| Formula | Space group | Theory | Average bond length from Hf to its 3 closest atoms [Å] |
|---|---|---|---|
| Sc2HfZr2Co2 | P1 | r²SCAN | 2.608 |
| Sc4Hf3Zr3Co4 | P-1 | r²SCAN | 2.598 |